Simulation summary

crystal, symmetry, system, theory, remark, result
CrMoN₂, Pmma, -, DFT (r2SCAN), "doubtful: the cells may differ in a second way, such as a distortion that only some of them made, so their differences needn't come from the stated change", density of states within about 0.4 eV of the Fermi level 0.564 states/eV per atom
Ba₃WO₆, Fm3̄m, -, rSCAN, doubtful: it includes the strain energy of another functional's geometry, formation energy -2.87 eV per atom
ordered In₀.₅Ga₀.₅Sb₀.₅As₀.₅, R3m, -, DFT-PBE, -, volume 30.0 Å³ per atom
rock-salt ZrN, Fm-3m, +1.5% biaxial strain in the (110) plane, SevenNet-l3i5 (machine-learned potential), -, lowest optical phonon at the zone centre (negative if imaginary) 411.2 cm⁻¹
PbSi3C3Sn, P3m1, -, LAK, -, computed band gap 0.00 eV
NbSnS4, -, "sheet, +1.5% uniaxial strain in its plane, at right angles to a shortest lattice vector, other dimensions held", RPBE, -, density of states within about 0.2 eV of the Fermi level 0.454 states/eV per atom
A-type La₂O₃, -, -1% uniaxial deformation along [11̄00], PET-MAD-S 1.6 (machine-learned potential), -, "energy relative to the unstrained cell 0.316 meV/atom; uniaxial stress, positive in tension -0.654 GPa"
Nb₃Co₃SnGeSi₂, Pm, -, PET-OMat-S (machine-learned potential), -, volume 15.8 Å³ per atom